HISS gives GaPdY$_{2}$ (space group #225) a density of states within about 0.4 eV of the Fermi level of 0.448 states/eV per atom. r2SCAN gives the (010) surface of CrRuP$_{2}$ (space group #26) (12.2 Å slab) a density of states within about 0.2 eV of the Fermi level of 0.894 states/eV per atom. r2SCAN predicts that MoHf$_{2}$O$_{6}$ (space group #12) has a reflectance at 589 nm of 16.67 %, a refractive index at 589 nm of 2.380, an extinction coefficient at 589 nm of 0.023, a refractive index at 193 nm of 2.487 and an extinction coefficient at 193 nm of 0.788. HSE12s predicts that a sheet of Bi2Sb4Se3Te6 (space group Cm) (2 layers) has a mean electron effective mass of 0.10 m_e. LDA gives a (11$\bar{2}$0)-oriented slab of InAuSc (approx. thickness 9 Å, Ga instead of the outermost In) a work function of 4.4 eV. r²SCAN+SOC predicts that the (11-20) surface of GaAl3AsSb3 (space group P3m1) (8.5 Å film) (remark: doubtful: it includes the strain energy of another functional's geometry) has a surface energy of 0.5 J/m2. r2SCAN gives InCoLa$_{2}$ (space group #63) a density of states within about 0.4 eV of the Fermi level of 0.717 states/eV per atom. PBEsol predicts that a (001)-oriented slab of MnO$_{2}$ (thickness ≈ 10 Å) (remark: not the ground state) has a net magnetic moment of 1.0 μB/atom. HSE06 gives Nb substituting for Sc in Sc2RuPd (space group P4/mmm) (1 in 16) a density of states within about 0.4 eV of the Fermi level of 0.302 states/eV per atom. LDA gives the (010) surface of ordered Mg$_{0.5}$Cd$_{0.5}$Se$_{0.5}$Te$_{0.5}$ (space group #9) (8.8 Å slab) a calculated band gap of 1.9 eV. SG4 predicts that the (100) surface of MoW$_{4}$Nb (space group #12) (7.8 Å slab) has a work function of 4.3 eV. AM05 predicts that LaO$_{2}$ (space group #12) has a calculated widest gap near the Fermi level of 3.490 eV and a calculated gap between filled and empty levels of 3.490 eV. WC predicts that a neutral Cl vacancy defect (site 3 of 4) in CuLi$_{3}$Cl$_{4}$ (space group #160) (32-atom supercell, referenced to the pure elements) (remark: doubtful: it includes the strain energy of another functional's geometry) has a formation energy of 5.0 eV. PBEsol gives the (101) surface of W$_{3}$Nb$_{2}$Ta (space group #123) (12.2 Å slab) a surface energy of 3.5 J/m2. EAM (force field) gives Ni$_{4}$Ta$_{3}$ (space group #139) (remark: doubtful: it relaxed to a cell whose proportions differ from the given one's by over 8%) a lowest optical phonon at the zone centre (negative if imaginary) of 57.73 cm⁻¹. HSE06 gives the (001) surface of ordered K$_{0.5}$Li$_{0.5}$CuBr$_{2}$ (space group #23) (4.2 Å slab) a surface energy of 0.1 J/m2. HSE06 gives a Sn substitutional on Tl in TlLi$_{3}$ (space group #225) (1-in-8 replacement) a density of states within about 0.4 eV of the Fermi level of 0.335 states/eV per atom. MS-PBEl predicts that ordered Ta$_{0.25}$Nb$_{0.75}$B (space group #221) has a volume of 12 Å³/atom. HISS predicts that the (001) surface of ScGe$_{2}$ (space group #63) (9.4 Å slab) has a density of states within about 0.2 eV of the Fermi level of 0.278 states/eV per atom. r2SCAN gives C substituting for B in Cr2B (space group I4/mcm) (1 in 8) a density of states within about 0.4 eV of the Fermi level of 0.755 states/eV per atom. PBEsol predicts that the (110) surface of PdScMg$_{2}$ (space group #216) (9.4 Å slab) has a surface energy of 1.0 J/m2. DD-r²SCANH predicts that a Si substitutional on Tl (6-fold site) in Tl$_{5}$Nb$_{2}$S$_{4}$Cl$_{9}$ (space group #71) (1-in-10 replacement) has a calculated widest gap near the Fermi level of 2.331 eV, a calculated gap between filled and empty levels of 2.331 eV, a net spin moment of the cell of 1 μB and a largest spin moment on one atom of 0.247 μB. BEEF-vdW predicts that the (010) surface of Ga$_{2}$MnO$_{4}$ (space group #12) (7.5 Å slab) (remark: not the ground state) has an electron affinity of 4.2 eV. r2SCAN predicts that an Al substitutional on Ga (site 1 of 3) in Ga$_{7}$Te$_{10}$ (space group #155) (1-in-14 replacement) has a substitution energy of -0.1 eV. r2SCAN gives a Mg substitutional on Ca in WCaO$_{4}$ (space group #15) (1-in-4 replacement) a substitution energy of 2.3 eV. PBEsol predicts that a Ge substitutional on Ga (site 2 of 2) in Ga$_{4}$BaO$_{7}$ (space group #31) (1-in-16 replacement) has a substitution energy of 1.8 eV. r2SCAN gives the (010) surface of Sr$_{2}$ZnPBi (space group #11) (6.7 Å slab) an electron affinity of 2.9 eV. r²SCAN+rVV10 gives a two-dimensional (2D) nanosheet of Ta$_{2}$Hf$_{3}$Se$_{10}$ (space group #12) (2 monolayers) a work function of 5.3 eV. HISS gives a (100)-oriented slab of Al$_{5}$Pd$_{2}$Zr (thickness: approx. 10 Å, indexing: ordered cell) a calculated band gap of 0.0 eV. HSE06 gives ordered BeSnP$_{0.5}$As$_{1.5}$ (space group #5) a formation energy of -0.3 eV/atom. r2SCAN predicts that the (110) surface of MgMnAu2 (space group Fm-3m) (4.5 Å film) has a net magnetic moment of 1.1 μB/atom. r2SCAN gives the (110) surface of TaTlRa$_{2}$O$_{6}$ (space group #225) (12.0 Å slab) (remark: doubtful: the cell isn't fully relaxed) a surface energy of 1.1 J/m2.